PET-OMat-S (machine-learned potential) gives orthorhombic Al$_{6}$NiRh$_{5}$ (No. 71) a compression modulus of 182 GPa.

PBEsol predicts that orthorhombic ZnSc$_{3}$Mg (No. 63) has a compression modulus of 62 GPa.

MACE-MPA-0 (machine-learned potential) predicts that trigonal Ni$_{2}$PtCoSi$_{5}$ (No. 156) has a compression modulus of 161 GPa.

HSE06 predicts that cubic AlCoTaLi (No. 216) has a compression modulus of 171 GPa.

PET-OMat-S (machine-learned potential) predicts that orthorhombic AlHg$_{2}$AgS$_{4}$ (No. 40) has a compression modulus of 44 GPa.

PET-OMat-S (machine-learned potential) predicts that Sr2MgIn2 (P4/mbm) has a compression modulus of 26 GPa.

PET-OMat-S (machine-learned potential) predicts that tetragonal NiRhMg$_{4}$ (No. 123) has a compression modulus of 61 GPa.

PBEsol predicts that orthorhombic Al$_{2}$Ni$_{3}$Ru$_{2}$Si$_{3}$ (No. 38) has a compression modulus of 216 GPa.